* C9H7BrCuN3O2 (P-1), (103) surface, ending in 2 H (out of C3H2) over O (out of O2NH), C2NHBr (out of C3N2HBr), half a plane of C, CN (out of C3N2HBr), ONH (out of O2NH), 3 C (out of C3H2) and CuH, from the bulk band edges: DFT-HSE06 VBM depth below vacuum 5.72 eV
* PbB4O7 (Pmn21), O vacancy, site 2a at 0 0.76 0.39: DFT-HSE06 (remark: further charges may be stable) (0/2+) defect level above the top of the valence band 3.66 eV, (0/2+) defect level below the bottom of the conduction band 1.96 eV
* cubic Ca6HfO8 (Fm-3m), N replacing O, Wyck. 24e, frac. coords [0.22, 0, 0]: DFT-HSE06 (2+/3+) defect level above the top of the valence band 0.94 eV, (2+/3+) defect level below the bottom of the conduction band 4.91 eV, (+/2+) defect level above the top of the valence band 1.07 eV, (+/2+) defect level below the bottom of the conduction band 4.77 eV, (0/+) defect level above the top of the valence band 1.42 eV, (0/+) defect level below the bottom of the conduction band 4.43 eV
* orthorhombic Mo2O4(P2O7) (Pnma), N replacing O, 4c (0.41, 0.25, 0.86): r²SCAN with HSE06 band edges no. of unpaired electrons for defect charge +1 0.00, no. of unpaired electrons for defect charge 0 1, no. of unpaired electrons for defect charge -1 0.00
* orthorhombic Sr2SnS4 (Ama2), antisite Sn on the S sublattice, 8c site (0.05, 0.27, 0.16), most favorable growth conditions for this defect: r²SCAN+rVV10 with HSE06 band edges defect formation energy of the +4 charge state for EF at the valence band edge -1.57 eV, defect formation energy of the +3 charge state for EF at the valence band edge -1.79 eV, defect formation energy of the +2 charge state for EF at the valence band edge -1.22 eV, defect formation energy of the +1 charge state for EF at the valence band edge 1.07 eV, defect formation energy of the 0 charge state for EF at the valence band edge 3.09 eV, defect formation energy of the -1 charge state for EF at the valence band edge 5.59 eV
* CuAu-type In0.5Ga0.5As, complex formed by C replacing As and Si replacing Ga, ordered alloy: DFT-HSE06 (remark: C_As–Si_Ga(0) can rearrange into a lower defect) M_tot (q = 0) 0 μ_B
* hexagonal WSi2 (P6222), (10-11) surface, ending in half a plane of Si over Si, from the bulk band edges: DFT-HSE06 EA 4.20 eV
* monoclinic KBOF2 (P2_1/c), missing K atom, Wyck. 4e, frac. coords [0.1, 0.09, 0.43]: r²SCAN with HSE06 band edges (remark: further charges may be stable) (-/0) defect level above the top of the valence band 2.55 eV, (-/0) defect level below the bottom of the conduction band 5.56 eV
* rhombohedral AuOF (R-3), Li interstitial, host decomposition products as atomic reservoirs: r²SCAN with HSE06 band edges (remark: further charges may be stable) defect formation energy of the +1 charge state for EF at the valence band edge -0.89 eV
* rutile GeO2, complex formed by F replacing O and N replacing O: DFT-r2SCAN Eb ((F_{O}–N_{O})^• from F_{O}^• + N_{O}^×, > 0 is attractive) 0.17 eV, Eb ((F_{O}–N_{O})^× from F_{O}^• + N_{O}′, > 0 is attractive) 0.72 eV
* orthorhombic Ge3O4 (Pbam), (010) surface, terminated by Ge over O and O: DFT-r2SCAN directionally averaged tensile surface stress -0.3 N/m
* rhombohedral Ba2Mg(BO3)2 (R-3m), Dy replacing Ba: r²SCAN with HSE06 band edges number of unpaired non-4f electrons (q = +1) 0.00, number of unpaired non-4f electrons (q = 0) 1, number of unpaired non-4f electrons (q = -1) 0.00, number of unpaired non-4f electrons (q = -2) 1